When YReSi (P-62m) is calculated with r²SCAN, the density is 9.29 g/cm³, the cohesive energy is 5.85 eV/atom and the states at Fermi level is 0.89 per eV per atom.
When RbPbO$_2$ (R-3m) is calculated with r²SCAN, the density is 7.40 g/cm³, the energy above competing phases is 146 meV/atom, the cohesive energy is 3.50 eV/atom and the states at Fermi level is 0.51 per eV per atom.
We ran PBEsol on La$_2$InGe$_2$ (P4/mbm) and found that its density is 7.05 g/cm³ and its states at Fermi level is 0.54 per eV per atom.
We ran r²SCAN on AcTaO$_4$ (P2/c) and found that its density is 8.86 g/cm³, its energy above competing phases is 32 meV/atom and its cohesive energy is 7.31 eV/atom.